Computed values

| formula | case | theory | ρλ perpendicular to the c-axis [10⁻¹⁶ Ω m²] | c-axis resistivity scaling figure of merit (ρ_0λ) [10⁻¹⁶ Ω m²] | strain-induced change in total energy [meV/atom] | mean in-plane stress (negative in compression) [GPa] |
|---|---|---|---|---|---|---|
| hexagonal close-packed Os | +1.6% biaxial strain in the (0001) plane | optB86b-vdW | 6.656 | 4.400 | 18.98 | 12.60 |